perovskite-type SrSnO3, (001)-oriented film under -3% biaxial strain, space group I4/mcm, pseudocubic setting with a ≤ b / PBEsol (remark: the same calculation in PBEsol on the r2SCAN+rVV10 structure missed its lab check; its symmetry isn't settled) / optical relative permittivity parallel to a: 4.35 / high-frequency relative permittivity ε_∞ in the b direction: 4.35 / optical permittivity ε_∞ along c: 4.49
anatase TiO2 with 4 Ti replaced by Si in a supercell of 8 formula units, one quasirandom arrangement, vanishing stress tensor, sp. gr. P2221, ideal anatase crystal axes labeled so that a ≤ b / PBEsol on r²SCAN+rVV10 geometries (remark: this method missed its lab check) / optical relative permittivity parallel to a: 5.02 / high-frequency relative permittivity ε_∞ in the b direction: 5.02 / optical permittivity ε_∞ along c: 4.94
Sr-site-substituted SrTiO3 in the perovskite structure (4 Ba per 8 f.u.), one quasi-random cell, (111) film at +2% biaxial strain, space group Cc, pseudocubic axes a ≤ b ≤ c / LDA (remark: the same calculation in PBEsol on the r2SCAN+rVV10 structure missed its lab check; for one orientation of the dopants) / optical relative permittivity parallel to a: 6.05 / high-frequency relative permittivity ε_∞ in the b direction: 6.05 / optical permittivity ε_∞ along c: 5.96
Ti-site-substituted SrTiO3 in the perovskite structure (1 Hf per 4 f.u.), (111) film, 0% epitaxial strain, P1 phase, pseudocubic setting a ≤ b ≤ c / LDA (remark: the same calculation in PBEsol on the r2SCAN+rVV10 structure missed its lab check; for one orientation of the dopants) / optical relative permittivity parallel to a: 5.69 / high-frequency relative permittivity ε_∞ in the b direction: 5.68 / optical permittivity ε_∞ along c: 5.57
germanium-alloyed rutile TiO2 containing 1 Ge in place of Ti per 8 formula units, C2/m phase in a (110) film, misfit strain u_m = -2%, referred to ideal rutile axes a ≤ b / PBEsol (remark: the same calculation in PBEsol on the r2SCAN+rVV10 structure missed its lab check; for one orientation of the dopants) / optical relative permittivity parallel to a: 6.45 / high-frequency relative permittivity ε_∞ in the b direction: 6.45 / optical permittivity ε_∞ along c: 7.77
TiO2 in the rutile structure with Ca on 2 of the Ti sites and vacancies on 2 of the O sites in 8 formula units, lowest arrangement found, stress-free, space group Amm2, the ideal rutile cell's axes a ≤ b / LDA (remark: the same calculation in PBEsol on the r2SCAN+rVV10 structure missed its lab check; the rutile cell is probably only metastable; the rutile cell is partly reconstructed; its symmetry isn't settled) / optical relative permittivity parallel to a: 4.95 / high-frequency relative permittivity ε_∞ in the b direction: 4.95 / optical permittivity ε_∞ along c: 5.43
rutile (TiO2)_16 cell with Sc occupying 3 of the Ti sites and 1 of the interstitial sites, lowest in energy of the arrangements tried, relaxed to σ_ij = 0, P1 space group, indexed on the ideal rutile cell with a ≤ b / PBEsol (remark: the same calculation in PBEsol on the r2SCAN+rVV10 structure missed its lab check; the rutile cell can't hold a distortion that may lower it) / optical relative permittivity parallel to a: 5.85 / high-frequency relative permittivity ε_∞ in the b direction: 5.74 / optical permittivity ε_∞ along c: 6.89
a (001) superlattice of rutile TiO2 and SiO2, 5 and 1 cation planes in turn, stress-free, space group C2/m, the ideal rutile cell's axes a ≤ b / PBEsol on r²SCAN+rVV10 geometries (remark: this method missed its lab check) / optical relative permittivity parallel to a: 6.58 / high-frequency relative permittivity ε_∞ in the b direction: 6.58 / optical permittivity ε_∞ along c: 7.86
rutile TiO2 supercell (16 formula units) containing 1 oxygen vacancy and 2 Al substituting for Ti, most stable candidate in the search, (101) layer of P1 symmetry locked in plane to the IrO2 lattice, rutile prototype axes / PBEsol (remark: the same calculation in PBEsol on the r2SCAN+rVV10 structure missed its lab check; the rutile cell can't hold a distortion that may lower it; functionals give different space groups; for one orientation of the dopants) / optical relative permittivity parallel to a: 6.33 / high-frequency relative permittivity ε_∞ in the b direction: 6.13 / optical permittivity ε_∞ along c: 7.63
rutile TiO2 supercell (8 formula units) containing 1 oxygen vacancy and 2 La substituting for Ti, coherent (110) epitaxy on SnO2, most stable of the configurations tested, P1, ideal rutile setting with a ≤ b / PBEsol on r²SCAN+rVV10 geometries (remark: this method missed its lab check; the rutile cell is probably only metastable; the rutile cell is partly reconstructed; for one orientation of the dopants) / optical relative permittivity parallel to a: 4.93 / high-frequency relative permittivity ε_∞ in the b direction: 5.03 / optical permittivity ε_∞ along c: 5.30
Ga-doped anatase TiO2 (3 Ga substituting for Ti and 1 interstitial Ga per 16 formula units), most stable configuration found, fully relaxed cell, P1 symmetry, ideal anatase axes with a ≤ b / LDA (remark: the same calculation in PBEsol on the r2SCAN+rVV10 structure missed its lab check) / optical relative permittivity parallel to a: 6.12 / high-frequency relative permittivity ε_∞ in the b direction: 6.17 / optical permittivity ε_∞ along c: 5.72
rutile TiO2 with 2 Al for Ti and 1 O vacancy in 16 formula units, lowest arrangement found, (100) film clamped to the lattice of RuO2, space group P1, the ideal rutile cell's axes / LDA (remark: the same calculation in PBEsol on the r2SCAN+rVV10 structure missed its lab check; the rutile cell can't hold a distortion that may lower it) / optical relative permittivity parallel to a: 6.44 / high-frequency relative permittivity ε_∞ in the b direction: 6.39 / optical permittivity ε_∞ along c: 7.18
anatase TiO2 with 2 Sc for Ti and 2 F for O in 8 formula units, lowest arrangement found, stress-free, space group C2/m, the ideal anatase cell's axes a ≤ b / r²SCAN+rVV10 (remark: not checked against measurements; from finite fields, so perhaps 2-3% low) / optical relative permittivity parallel to a: 4.80 / high-frequency relative permittivity ε_∞ in the b direction: 5.22 / optical permittivity ε_∞ along c: 4.51
perovskite-type BaZrO3, (110) film at -2% biaxial strain, space group Imma, pseudocubic axes a ≤ b / PBEsol (remark: the same calculation in PBEsol on the r2SCAN+rVV10 structure missed its lab check) / optical relative permittivity parallel to a: 4.98 / high-frequency relative permittivity ε_∞ in the b direction: 4.98 / optical permittivity ε_∞ along c: 4.94
perovskite NdGaO3, stress-free, space group Pnma, pseudocubic axes a ≤ b ≤ c / PBEsol on r²SCAN+rVV10 geometries (remark: this method missed its lab check) / optical relative permittivity parallel to a: 4.80 / high-frequency relative permittivity ε_∞ in the b direction: 4.93 / optical permittivity ε_∞ along c: 4.93
anatase TiO2 with 1 V for Ti and 1 N for O in 8 formula units, lowest arrangement found, stress-free, space group Cm, the ideal anatase cell's axes a ≤ b / PBEsol on r²SCAN+rVV10 geometries (remark: this method missed its lab check) / optical relative permittivity parallel to a: 7.18 / high-frequency relative permittivity ε_∞ in the b direction: 7.00 / optical permittivity ε_∞ along c: 6.59
rutile TiO2 with 2 Gd for Ti and 1 O vacancy in 8 formula units, lowest arrangement found, stress-free, space group Imm2, the ideal rutile cell's axes a ≤ b / PBEsol (remark: the same calculation in PBEsol on the r2SCAN+rVV10 structure missed its lab check; its symmetry isn't settled) / optical relative permittivity parallel to a: 5.31 / high-frequency relative permittivity ε_∞ in the b direction: 5.31 / optical permittivity ε_∞ along c: 5.91
anatase-phase TiO2/SiO2 superlattice with (100) interfaces, 1 and 1 cation planes in turn, stress-free, space group P21/m, the ideal anatase cell's axes / PBEsol (remark: the same calculation in PBEsol on the r2SCAN+rVV10 structure missed its lab check) / optical relative permittivity parallel to a: 4.91 / high-frequency relative permittivity ε_∞ in the b direction: 5.06 / optical permittivity ε_∞ along c: 4.74
rock-salt MgO with 1 Be for Mg in 16 formula units, (001) film at +1% biaxial strain, space group Cm, pseudocubic axes a ≤ b / PBEsol (remark: the same calculation in PBEsol on the r2SCAN+rVV10 structure missed its lab check) / optical relative permittivity parallel to a: 3.22 / high-frequency relative permittivity ε_∞ in the b direction: 3.22 / optical permittivity ε_∞ along c: 3.19
anatase-structured TiO2, (112) film, +2% epitaxial strain, C2/c phase, ideal anatase axes, a ≤ b / LDA (remark: the same calculation in PBEsol on the r2SCAN+rVV10 structure missed its lab check) / optical relative permittivity parallel to a: 6.90 / high-frequency relative permittivity ε_∞ in the b direction: 6.90 / optical permittivity ε_∞ along c: 6.35
calcium-doped TiO2 anatase (1 Ca in place of titanium and 1 vacant oxygen site in 8 formula units), lowest-energy configuration found, zero stress, space group Cm, ideal anatase axes with a ≤ b / PBEsol on r²SCAN+rVV10 geometries (remark: this method missed its lab check; the anatase cell is probably only metastable) / optical relative permittivity parallel to a: 6.01 / high-frequency relative permittivity ε_∞ in the b direction: 5.32 / optical permittivity ε_∞ along c: 5.55
rutile TiO2, (100) film strained 50% of the way to the lattice of SnO2, space group Pnn2, the ideal rutile cell's axes / PBEsol (remark: the same calculation in PBEsol on the r2SCAN+rVV10 structure missed its lab check) / optical relative permittivity parallel to a: 6.94 / high-frequency relative permittivity ε_∞ in the b direction: 7.33 / optical permittivity ε_∞ along c: 7.55
perovskite SrTiO3 with 2 Y for Ti and 1 O vacancy in 8 formula units, lowest arrangement found, stress-free, space group P1, pseudocubic axes a ≤ b ≤ c / LDA (remark: the same calculation in PBEsol on the r2SCAN+rVV10 structure missed its lab check) / optical relative permittivity parallel to a: 5.12 / high-frequency relative permittivity ε_∞ in the b direction: 4.98 / optical permittivity ε_∞ along c: 4.81
perovskite-type LaAlO3, (001) film at +2% biaxial strain, space group Imma, pseudocubic axes a ≤ b / PBEsol on r²SCAN+rVV10 geometries (remark: this method missed its lab check) / optical relative permittivity parallel to a: 4.84 / high-frequency relative permittivity ε_∞ in the b direction: 4.84 / optical permittivity ε_∞ along c: 4.72
anatase TiO2, (001) film strained 50% of the way to the lattice of LaNiO3, space group I41/amd, the ideal anatase cell's axes a ≤ b / PBEsol on r²SCAN+rVV10 geometries (remark: this method missed its lab check) / optical relative permittivity parallel to a: 6.88 / high-frequency relative permittivity ε_∞ in the b direction: 6.88 / optical permittivity ε_∞ along c: 6.32
perovskite-type SrZrO3, (110) epilayer, +2% equibiaxial strain, Pnma, pseudocubic axes chosen so that a ≤ b / PBEsol (remark: the same calculation in PBEsol on the r2SCAN+rVV10 structure missed its lab check) / optical relative permittivity parallel to a: 4.68 / high-frequency relative permittivity ε_∞ in the b direction: 4.68 / optical permittivity ε_∞ along c: 4.66
rutile TiO2 supercell (8 formula units) containing 1 oxygen vacancy and 2 Bi substituting for Ti, lowest-energy config. found, stress = 0, SG Cm, ideal rutile axes, a ≤ b / PBEsol (remark: the same calculation in PBEsol on the r2SCAN+rVV10 structure missed its lab check) / optical relative permittivity parallel to a: 6.00 / high-frequency relative permittivity ε_∞ in the b direction: 6.00 / optical permittivity ε_∞ along c: 7.16
perovskite superlattice with SrTiO3 and CaZrO3 layered parallel to the (111) plane, 1 and 1 cation planes in turn, stress-free, space group Pc, pseudocubic axes a ≤ b ≤ c / LDA (remark: the same calculation in PBEsol on the r2SCAN+rVV10 structure missed its lab check) / optical relative permittivity parallel to a: 5.36 / high-frequency relative permittivity ε_∞ in the b direction: 5.39 / optical permittivity ε_∞ along c: 5.39
Ruddlesden-Popper form of Ca3Zr2O7, (001) film at -2% biaxial strain, space group Cmc21, the ideal Ruddlesden-Popper cell's axes a ≤ b / LDA (remark: the same calculation in PBEsol on the r2SCAN+rVV10 structure missed its lab check) / optical relative permittivity parallel to a: 4.43 / high-frequency relative permittivity ε_∞ in the b direction: 4.43 / optical permittivity ε_∞ along c: 4.34
rutile TiO2 with 1 Al for Ti and 1 F for O in 8 formula units, lowest arrangement found, (101) film clamped to the lattice of RuO2, space group P1, the ideal rutile cell's axes / PBEsol on r²SCAN+rVV10 geometries (remark: this method missed its lab check; for one orientation of the dopants) / optical relative permittivity parallel to a: 6.49 / high-frequency relative permittivity ε_∞ in the b direction: 6.31 / optical permittivity ε_∞ along c: 7.39
rutile TiO2 supercell (8 formula units) containing 1 oxygen vacancy and 2 La substituting for Ti, lowest in energy of the arrangements tried, relaxed to σ_ij = 0, P1 space group, indexed on the ideal rutile cell with a ≤ b / PBEsol on r²SCAN+rVV10 geometries (remark: this method missed its lab check; the rutile cell is probably only metastable; the rutile cell is partly reconstructed) / optical relative permittivity parallel to a: 4.95 / high-frequency relative permittivity ε_∞ in the b direction: 5.05 / optical permittivity ε_∞ along c: 5.43
(Mg + Ta)-doped rutile TiO2 (16-f.u. cell, Ti sites substituted with 1 Mg and 2 Ta), lowest-energy config. found, stress = 0, SG Cm, ideal rutile axes, a ≤ b / PBEsol (remark: the same calculation in PBEsol on the r2SCAN+rVV10 structure missed its lab check; the rutile cell can't hold a distortion that may lower it) / optical relative permittivity parallel to a: 6.69 / high-frequency relative permittivity ε_∞ in the b direction: 6.69 / optical permittivity ε_∞ along c: 7.89